Simulation summary

## N₂H₄* → NH₂NH* + H* on acac-precovered Ir(111) (3.1 acac/nm²), 1.61 nm² cell, acac: acetylacetonate
harmonic transition-state theory on rev-vdW-DF2 results
remark: this method missed its lab check on clean surfaces' barriers; the layer rearranges into a higher form than its reference, and a lower one may exist; the layer has a lower arrangement that the search missed; the barrier may be too high, as the path starts above the reactants' lowest state; the search may have missed a lower arrangement of the layer
log10 kf(200 °C) in s⁻¹: 5.4
log10 kf(300 °C) in s⁻¹: 6.8
log10 kf(400 °C) in s⁻¹: 7.8

## Ge(100)-(2×1):Br with one Br per dimer atom, etch step (*Ge)GeBr3 + HCl(g) → *GeH + GeBr3Cl(g) (HCl breaking the last Ge-Ge back bond; once the site has reacted with 2 Br2), 1.28 nm² cell
HSE06-D3(BJ)//r²SCAN+rVV10 with a ωB97M-V cluster correction results
remark: r2SCAN+rVV10 missed its lab check on barriers; a barrierless path may exist; a higher saddle may lie on the way; includes the strain of a crowded layer; other bonds change too; the saddle covers only a later part of the step
activation energy Ea referenced to the path's starting point: 1.19 eV
ΔE‡ measured from the separated reactants: 0.15 eV

## P substituting for Ir at the coincidence interface of IrAl(110) with Ta-terminated WC-type TaN(0001), substituting on the most compressed Ir site, one solute atom per 1.14 nm², matched at 9:16 surface cells, rotated by 5.9°, TaN strained by -0.4% and -4.2%
r2SCAN meta-GGA results
remark: not checked against measurements; an idealized interface, with no sites tried inside the TaN
segregation energy from substitutional solution in the IrAl bulk (negative when the solute is bound): 0.09 eV

## gas-phase formation of Nb(NH₂)₄F and HF from Nb(NH₂)₃F₂ and NH₃ by protonolysis
collision-limit rate theory on PW6B95-D3(BJ)//ωB97X-D3(BJ) results
remark: the same calculation in ωB97M-V missed its lab check on rates; no saddle was found, and the real rate may be far lower
base-10 logarithm of an upper limit to the limiting high-pressure rate constant k∞ in cm³ molecule⁻¹ s⁻¹ at 100 °C: -23.6
base-10 logarithm of an upper limit to the limiting high-pressure rate constant k∞ in cm³ molecule⁻¹ s⁻¹ at 200 °C: -20.5
base-10 logarithm of an upper limit to the limiting high-pressure rate constant k∞ in cm³ molecule⁻¹ s⁻¹ at 300 °C: -18.5
base-10 logarithm of an upper limit to the limiting high-pressure rate constant k∞ in cm³ molecule⁻¹ s⁻¹ at 400 °C: -17.1

## V_O + H, one H captured by an O vacancy, in amorphous InGaSnZnO (In:Ga:Sn:Zn = 2:1:1:2), Fermi level at the conduction band minimum, against ½O2 and ½H2
HSE06 hybrid DFT results
remark: a learned potential made the glass; not checked against measurements; some of its traps are shallow in r2SCAN, and may ionise in a larger cell; at some sites another trap is over 1 eV lower
standard deviation of the formation energy over sites, charge state -1: 0.51 eV

## Al (Fm-3m), interstitial bromine (Brᵢ) diffusion, under 1 bar of Br2, as if the solution stayed dilute and no compound formed
RPBE + harmonic transition-state theory on rescaled r²SCAN geometries and vibrations results
remark: not checked against measurements; the small cell strains the interstitial, raising its energy; the small cell strains the saddle, raising its energy; the barrier differs much at the rougher settings that chose the path
base-10 logarithm of the permeability in atoms per meter per second at 100 °C: -47.0
base-10 logarithm of the permeability in atoms per meter per second at 400 °C: -18.0
base-10 logarithm of the permeability in atoms per meter per second at 800 °C: -4.5

## amorphous InGaZnO4, Zn atom (bonded to 5 O; 2.41 Å from the defect) at an O vacancy with one H 2.4 Å away (charge -1; as H on metal; the missing O was bonded to 3 In and 1 Ga; the metals nearest to the vacant site are Ga at 1.4 Å, In at 1.9 Å, In at 2.1 Å, In at 2.5 Å and Ga at 3.4 Å)
r2SCAN meta-GGA results
remark: not checked against measurements; a learned potential made the glass; it may ionize in a larger cell; metals trap two of the electrons, and in HSE06 such forms are almost never as stable as charge +1; without the cell's charged background, about 0.2 eV higher per unit of positive charge; with the core hole its sign may differ
initial-state ΔBE(Zn 1s) vs. the Zn mean in the defect-free film: 0.16 eV
initial-state Zn 1s core-level binding energy shift relative to the same atom in the defect-free structure: -0.09 eV

## vapor-phase conversion of TaI₅ to Ta((CH₃)₃CNH)I4 by protonolysis with (CH₃)₃CNH₂ (byproduct HI)
ωB97X-D3(BJ) results
ΔS of reaction at 1 bar and 298 K: -21.0 J/(mol K)
change in zero-point energy on reaction: -15.2 kJ/mol